CuGeAsS(11-20) surface (space group R3m, No. 160) (9.6 Å thick film) was studied in HSE06 hybrid DFT (remark: doubtful: it includes the strain energy of another functional's geometry), where its surface formation energy equals 0.58 J/m^2. The (11-20) face of rubidium sodium gold antimonide Rb3Na2AuSb2 (space group R-3m, No. 166) (11.5 Å thick film) was studied in DFT (PBEsol), where its CBM depth below vacuum equals 2.27 eV. Within DFT-LDA, a hafnium atom occupying a titanium lattice site (6-fold site) in Ti4C3Ge MAX phase (x_Hf = 12.5%) is found to have a density of states within about 0.4 eV of the Fermi energy of 0.271 states/eV per atom. Within r2SCAN+SOC, the (110) face of yttrium aluminum silicide YAlSi (space group I4_1md, No. 109) (7.2 Å thick film) (remark: doubtful: it includes the strain energy of another functional's geometry) is found to have a surface formation energy of 1.20 J/m^2.